Simulation summary

MgTiN2(10-10) surface [R-3m, #166] (3.5 Å film) was studied in r2SCAN+D3(BJ), where its electron affinity equals 3.0 eV.

Within HSE06 hybrid DFT, CuHg2BS4(100) surface [I-4, #82] (5.4 Å film) is found to have a calculated minimum direct energy gap of 2.987 eV.

CuTi2Sb3 [P-4m2, #115] was studied in DFT-LDA, where its electronic density of states near the Fermi level (within about 0.4 eV) equals 0.740 states/eV per atom.

A (110)-oriented film of MgPd2Cu (about 11 Å thick, with Mn for the outermost Cu) was studied in GGA-PBEsol, where its electronic density of states near the Fermi level (within about 0.2 eV) equals 0.357 states/eV per atom and its largest atomic spin magnetic moment equals 4.076 Bohr magnetons.